Computed values

A neutral selenium vacancy (site 3 of 5) in TaSn₂SSe₅ (Cm) (27-atom cell, from the pure elements) was studied in r2SCAN+rVV10 (remark: doubtful: it includes the strain energy of another functional's geometry), where its E_form equals 1.62 eV.
Within DFT-PBEsol, a neutral lanthanum vacancy in La₂Pd₂In (P4/mbm) (30-atom cell, from the pure elements) is found to have an E_form of 3.51 eV.
Within r2SCAN+D3(BJ), a neutral zirconium-on-tin antisite defect in Hf₂ZrSn₂Se₁₀ (P-3m1) (45-atom cell, from the pure elements) is found to have an E_form of -2.74 eV.
Within r2SCAN+SOC, a neutral chlorine vacancy in a sheet of RuTlOCl₄ (28-atom cell, from the pure elements) is found to have an E_form of 1.40 eV.
Within mBEEF, a neutral calcium self-interstitial in K₂CaSn₂S₄ (C2/m) (27-atom cell, from the pure elements) (remark: doubtful: it includes the strain energy of another functional's geometry) is found to have an E_form of -1.51 eV.
A neutral argon interstitial defect in Tl₂ZrSe₃ (P2₁/m) (24-atom cell, from the pure elements) was studied in r2SCAN+SOC (remark: doubtful: it includes the strain energy of another functional's geometry), where its E_form equals 1.86 eV.
A neutral aluminum-on-titanium antisite defect in Hf₄Ti₂Al₃C₃ (C2/c) (24-atom cell, from the pure elements) was studied in DFT-PBEsol, where its E_form equals 2.11 eV.
A neutral copper vacancy in PdCuAl₂ (P4/mmm) (32-atom cell, from the pure elements) was studied in r2SCAN+rVV10, where its E_form equals 0.54 eV.